Computed values

Within RPBE//r2SCAN+rVV10, the reaction Hf* + 4 F* + 2 iPrOH(g) → Hf vacancy + HfF2(OiPr)2(g) + 2 HF(g) at a top Hf atom (originally bonded to 6 F) on HfF4 (100) (1.52 nm² surface cell) (remark: r2SCAN+rVV10 missed its lab check on which materials etch) is found to have an overall reaction energy, normalized per atom removed of 1.74 eV. An In atom (bonded to 5 O; 3.98 Å from the defect) at an O vacancy (charge 0; the missing O was bonded to 1 In and 3 Zn; nearest metals In at 1.9 Å, Zn at 2.0 Å, Zn at 2.3 Å, Zn at 2.4 Å and In at 2.9 Å) in amorphous In-Zn oxide (In:Zn = 1:1) was studied in HSE06 on r2SCAN geometries (remark: such values missed their lab check, which had only other elements; a learned potential made the glass; it may ionize in a larger cell; the sign means little, as η is near 1), where its ¹¹⁵In quadrupolar coupling constant C_Q equals -142 MHz. α-In2Se3-type monolayer In2SeTe2 (Se-In-Te-In-Te, bottom to top) (the polar form is the one with its fourfold metal below, in a form with sixfold metals and the middle anion off-centre, on its own relaxed lattice) was studied in DFT-PBEsol (remark: not checked against measurements; rough, as the gap is nearly or fully closed; the gap closes away from the polar form, so it's sensitive to the k-mesh), where its ΔE_tot w.r.t. the polar polymorph equals -41.60 meV per 5-atom cell. Within r2SCAN+rVV10//rev-vdW-DF2, the reaction Ti(CH3)Cl3* → TiCl3* + CH3* on Al-terminated γ-TiAl(110) precovered with 3.7 CH3CH(CH2)CH3 per nm² (surface cell area 1.37 nm²) (remark: the same calculation in rev-vdW-DF2 missed its lab check on clean surfaces' barriers; the saddle has no imaginary mode on a rigid slab; the layer rearranges into a higher form than its reference, and a lower one may exist; may include a further rebuilding of the surface; the slab's lower magnetic state isn't used) is found to have a ΔΔE_TS (covered − clean, each vs. gas phase) of 1.90 eV. The vacancy-manganese pair (Vac_N–Mn_Ga) in hexagonal GaN (charge -1, spin 2, about C1 symmetry, nucleus: N with 4 Ga at 1.92 to 1.96 Å, 3.64 Å from the atom with the most spin) was studied in hybrid DFT (HSE06) (remark: may be spin-contaminated), where its p-projected spin magnetization within the atom's PAW sphere equals -0.013 electrons. An O atom (bonded to 3 In and 2 Zn; to 3 In and 1 Zn without the defect; 3.99 Å from the defect) at an O vacancy holding one H (charge +1; as H on metal; the missing O was bonded to 2 In and 1 Zn; nearest metals Zn at 1.9 Å, In at 2.2 Å, In at 2.6 Å, Zn at 2.7 Å and In at 3.3 Å) in indium zinc oxide (amorphous, 5 In per 1 Zn) was studied in HSE06 on r2SCAN geometries (remark: such values missed their lab check; a learned potential made the glass; includes a lasting rearrangement of the glass), where its ¹⁷O QCC (C_Q) equals 0.81 MHz. A potassium interstitial (K_i) in α-quartz O2Si (0 charge state, S = 1/2, symmetry close to C1) was studied in DD-PBE0 on HSE06 geometries (remark: this charge is never the stable one), where its net unpaired spin on all potassium atoms combined equals 0.00 electrons, its net unpaired spin on all oxygen atoms combined equals 0.39 electrons and its net unpaired spin on all silicon atoms combined equals 0.60 electrons. The band of the Si-H stretch of SiH bonded to three Si (one mode per cell) at the reacting site after the step BH3(g) → BH2* + H* (at neighbouring atoms of two dimers in one row (bare Si and bare Si)) on otherwise H-passivated Si(001)-(2×1) surface (cell area 2.4 nm²) was studied in DFT-PBEsol (remark: not checked against measurements; the product may have lower forms), where its infrared intensity per cell for polarization perpendicular to the surface equals 8.3 km/mol. Within r2SCAN ΔSCF, the zirconium-scandium pair (Zr_Hf–Sc_Hf) in monoclinic HfO2 (charge -1, atom: O with 1 Zr at 2.02 Å, 1 Sc at 2.07 Å and 1 Hf at 2.10 Å, 2.0 Å from the defect) (remark: such values missed their lab check) is found to have an O 1s binding energy shift with respect to the corresponding site in the pristine bulk of -0.55 eV, an O 1s core-level binding energy shift relative to the average over O sites in the perfect crystal of -0.79 eV, an initial-state contribution to the O 1s core-level shift relative to the same site in the perfect crystal of -0.44 eV and a screening contribution to the O 1s binding-energy shift with respect to the corresponding site in the pristine crystal of -0.11 eV. Within r2SCAN ΔSCF on HSE06 geometries, an O atom (bonded to 4 Al at 1.83 to 1.98 Å; 2.4 Å from the defect's centre; 2.7 Å into the amorphous Al2O3 from the interface at the Ga face (0001) of Al0.25Ga0.75N) at an O vacancy with added F (charge +1; 0.8 Å into the amorphous Al2O3 from the interface at the Ga face (0001) of Al0.25Ga0.75N) in a stack of (0001) Al0.25Ga0.75N capped with Al2O3 (remark: atoms' shifts narrowly missed their lab check; one small model of the interface; the glass has partly ordered) is found to have a defect-induced shift in the O 1s binding energy of the same atom of 0.71 eV. the ligand-exchange pathway from TiBr4 + GeH4 to TiHBr3 + GeH3Br in the gas phase was studied in r2SCAN-D4//ωB97X-D3(BJ) (remark: not checked against measurements), where its activation enthalpy at 298 K relative to the separated reactants on the singlet surface equals 135.4 kJ/mol. Within DD-PBE0 on HSE06 geometries, vanadium on the germanium site in tetragonal GeO2 (charge -1, spin 1, about D2h symmetry, nucleus: Ge with 6 O at 1.85 to 1.93 Å, 3.42 Å from the atom with the most spin, mean of 4 alike) is found to have a ⁷³Ge NQCC (eQV_zz/h) of 11.2 MHz and a net unpaired spin inside the atomic Voronoi polyhedron of 0.002 electrons.